Computed values

Ti3Pd5 (P4/mmm), -1.6% biaxial strain parallel to (110) by HSE12s → energy relative to the unstrained cell 8.474 meV/atom, mean in-plane stress, positive in tension -5.874 GPa
ordered Mg0.5Zn0.5O (P-6m2), uniaxial ε_[1-100] = +2.4%, ε_⊥ = 0 by r²SCAN → energy relative to the unstrained cell 3.770 meV/atom, uniaxial stress, positive in tension 4.706 GPa
ordered Sc0.75In0.25N (I4/mmm), -2% [001] uniaxial strain by GGA-PBEsol → energy relative to the unstrained cell 4.784 meV/atom, uniaxial stress, positive in tension -6.705 GPa
Ba4O3 (P-43m), +3.6% biaxial strain in the (111) plane by r²SCAN → energy relative to the unstrained cell 12.58 meV/atom, mean in-plane stress, positive in tension 1.694 GPa
RbK2InCl4 (P2/m), -1.5% biaxial strain in the (001) plane by PET-OMat-S (machine-learned potential) → energy relative to the unstrained cell 1.154 meV/atom, mean in-plane stress, positive in tension -0.360 GPa
Sn2TaNbO7 (Cm), +3% [001] uniaxial strain by GGA-PBEsol → energy relative to the unstrained cell 3.159 meV/atom, uniaxial stress, positive in tension 2.336 GPa
NaAgF6 (R-3), -1% [1-100] uniaxial strain by GGA-PBEsol → energy relative to the unstrained cell 0.044 meV/atom, uniaxial stress, positive in tension -0.094 GPa
Co4Al3Ge (P4/mmm), -3% biaxial strain parallel to (001) by r²SCAN (remark: doubtful) → energy relative to the unstrained cell 20.09 meV/atom, mean in-plane stress, positive in tension -9.581 GPa
TiSiO4 (titanium orthosilicate) (F-43m), +3% biaxial strain parallel to (001) by rigid-ion Morse (force field) → energy relative to the unstrained cell 9.486 meV/atom, mean in-plane stress, positive in tension 2.517 GPa
SnS (tin monosulfide) (P3m1), +1.5% biaxial strain parallel to (0001) by r2SCAN+rVV10 → energy relative to the unstrained cell 2.378 meV/atom, mean in-plane stress, positive in tension 0.916 GPa
BeSe (beryllium selenide) (P4_2/mnm), -1% [001] uniaxial strain by GGA-PBEsol → energy relative to the unstrained cell 0.820 meV/atom, uniaxial stress, positive in tension -1.355 GPa
CdI2-type hafnium diselenide, +0.5% [0001] uniaxial strain by rev-vdW-DF2 → energy relative to the unstrained cell 0.035 meV/atom, uniaxial stress, positive in tension 0.188 GPa
K2NiF4-type dicalcium silicate, +1% biaxial strain parallel to (100) by SOGGA → energy relative to the unstrained cell 1.939 meV/atom, mean in-plane stress, positive in tension 3.243 GPa
BaCaAg2Sn2 (Imm2), -2.25% biaxial strain parallel to (100), zero out-of-plane strain by MACE-MPA-0 (machine-learned potential) → energy relative to the unstrained cell 7.056 meV/atom, mean in-plane stress, positive in tension -1.834 GPa
FeSi2 (iron disilicide) (P4/mmm), -1.6% biaxial strain parallel to (001) by PET-OMat-S (machine-learned potential) → energy relative to the unstrained cell 7.823 meV/atom, mean in-plane stress, positive in tension -6.463 GPa
CsCl-type nickel monoaluminide, -2% [110] uniaxial strain by PET-MAD-S 1.6 (machine-learned potential) → energy relative to the unstrained cell 2.766 meV/atom, uniaxial stress, positive in tension -3.741 GPa
Ca4Bi2O (I4/mmm), +4.5% shear strain between [100] and [001] by PET-OMat-S (machine-learned potential) → energy relative to the unstrained cell 4.305 meV/atom, shear stress 1.139 GPa
BNbO4 (F-43m), +1% biaxial strain parallel to (001) by GGA-PBEsol → energy relative to the unstrained cell 1.318 meV/atom, mean in-plane stress, positive in tension 1.155 GPa
AlB2N3 (Imm2), +1% biaxial strain parallel to (010) by PET-MAD-S 1.6+D3(BJ) (machine-learned potential) → energy relative to the unstrained cell 3.333 meV/atom, mean in-plane stress, positive in tension 7.174 GPa
wurtzite-derived beryllium silicon nitride, +1.6% biaxial strain parallel to (001) by PET-OMat-S (machine-learned potential) → energy relative to the unstrained cell 7.743 meV/atom, mean in-plane stress, positive in tension 8.807 GPa
La2Zn2AsSbO2 (P4mm), +2.4% biaxial strain in the (001) plane, other dimensions held by GGA-PBEsol → energy relative to the unstrained cell 13.02 meV/atom, mean in-plane stress, positive in tension 4.202 GPa
BeZnTe2 (R3m), +4.5% biaxial strain parallel to (0001), zero out-of-plane strain by r²SCAN → energy relative to the unstrained cell 38.20 meV/atom, mean in-plane stress, positive in tension 4.848 GPa
Ga4BAs5 (R3m), +0.5% [11-20] uniaxial strain by MACE-MPA-0 (machine-learned potential) → energy relative to the unstrained cell 0.157 meV/atom, uniaxial stress, positive in tension 0.466 GPa
CaHgO2 (R-3m), +1.5% [11-20] uniaxial strain by GGA-PBEsol → energy relative to the unstrained cell 0.836 meV/atom, uniaxial stress, positive in tension 1.094 GPa
Bi2Se3 (bismuth selenide) (P2_1/m), -4.5% biaxial strain parallel to (100) by r²SCAN → energy relative to the unstrained cell 26.31 meV/atom, mean in-plane stress, positive in tension -2.843 GPa
TeSe2 (C2), -3% [010] uniaxial strain by HSE06+D3 → energy relative to the unstrained cell 1.255 meV/atom, uniaxial stress, positive in tension -0.396 GPa
RbNa2H3 (Immm), +0.75% [001] uniaxial strain by LDA → energy relative to the unstrained cell 0.003 meV/atom, uniaxial stress, positive in tension 0.271 GPa
InAl3AsSb3 (Cm), +3% biaxial strain parallel to (001) by r2SCAN+D4 → energy relative to the unstrained cell 15.67 meV/atom, mean in-plane stress, positive in tension 2.840 GPa
wurtzite zinc oxide, shear strain of +4.5% between the [0001] and [1-100] directions by Tersoff (force field) → energy relative to the unstrained cell 3.028 meV/atom, shear stress 1.681 GPa
Ba3Sn2O7 (Cmmm), +2% biaxial strain parallel to (001), zero out-of-plane strain by MACE-MPA-0+D3(BJ) (machine-learned potential) → energy relative to the unstrained cell 6.029 meV/atom, mean in-plane stress, positive in tension 2.755 GPa
Ag2Ga2SeSTe2 (C2), +1% biaxial strain parallel to (001), zero out-of-plane strain by r²SCAN → energy relative to the unstrained cell 1.854 meV/atom, mean in-plane stress, positive in tension 1.095 GPa
silicon-III, +2.4% [111] uniaxial strain by GGA-PBEsol → energy relative to the unstrained cell 5.040 meV/atom, uniaxial stress, positive in tension 3.750 GPa